| Formula | Space group | Functional | Energy offset between the first and second valence bands [eV] |
|---|---|---|---|
| SrCa2PbSe4 | P2/m | r²SCAN+rVV10 | 0.51 |
| tetragonal Tm$_2$Ge$_2$O$_7$ | - | r2SCAN | 0.00 |
| monoclinic C$_5$H$_{14}$AsNO$_4$ | No. 4 | r²SCAN+rVV10 | 0.00 |
| polar Dion–Jacobson phase CsNdNb$_2$O$_7$ | - | r2SCAN | 0.00 |
| alpha-NbO$_2$ | No. 88 | r2SCAN | 0.00 |
| orthorhombic Ba$_3$In$_2$Sb$_4$ | No. 58 | r²SCAN+rVV10 | 0.02 |
| double perovskite NaBa$_2$ReO$_6$ | - | r2SCAN | 0.00 |
| monoclinic B$_5$H$_{11}$ | No. 14 | r²SCAN+rVV10 | 0.00 |
| monoclinic KLiCdO$_2$ | No. 12 | r2SCAN | 0.09 |
| orthorhombic CsCaInS$_3$ | No. 63 | r²SCAN+rVV10 | 0.00 |
| monoclinic Na$_3$NdAc$_2$Te$_6$ | No. 12 | r²SCAN+rVV10 | 0.01 |
| monoclinic LaTeO$_4$F | No. 12 | r2SCAN | 0.03 |
| triclinic MgMo$_3$S$_4$ | No. 2 | r2SCAN | 0.07 |
| Rb2PbZrSe4 | P2/m | r²SCAN+rVV10 | 0.64 |
| triclinic C$_{12}$H$_{14}$ClNO$_2$S | No. 2 | r²SCAN+rVV10 | 0.00 |
| monoclinic Ba$_3$La$_2$UN$_6$ | No. 12 | r2SCAN | 0.18 |
| orthorhombic BaTiO$_3$ | - | r2SCAN | 0.02 |
| monoclinic RbNaMgBr$_4$ | No. 11 | r²SCAN+rVV10 | 0.00 |
| tetragonal Ag$_2$MgGeS$_4$ | No. 82 | r2SCAN | 0.15 |
| monoclinic Na$_2$SrMg(PO$_4$)$_2$ | No. 14 | r2SCAN | 0.00 |
| LiBaScS3 | Cmcm | r2SCAN | 0.01 |
| PH2F3 | Cmc21 | r²SCAN+rVV10 | 0.45 |
| tetragonal Cs$_2$GeBr$_2$Cl$_4$ | No. 139 | r²SCAN+rVV10 | 0.00 |
| SOF2 | P21/c | r²SCAN+rVV10 | 0.00 |
| monoclinic ZrF$_4$ | No. 15 | r2SCAN | 0.00 |
| orthorhombic SmF$_3$ | - | r2SCAN | 0.00 |
| rhombohedral TlSrSBr | No. 160 | r²SCAN+rVV10 | 0.68 |
| tetragonal Rb$_2$Sc$_2$As$_2$O | No. 139 | r²SCAN+rVV10 | 0.30 |
| RbZnPO4 | P21 | r2SCAN | 0.06 |
| orthorhombic Ba$_2$SrBi$_2$ | No. 72 | r²SCAN+rVV10 | 0.17 |
| monoclinic Ba$_6$Si$_2$O | No. 14 | r2SCAN | 0.00 |
| Sr2BiVO6 | Cmc21 | r2SCAN | 0.50 |